* monoclinic LuWN₃ in C2/m, monoclinic: GGA-PBEsol (remark: doubtful: the gap is so narrow that the bands may be inverted) hole mass (harmonic mean over directions) 1.489 m_e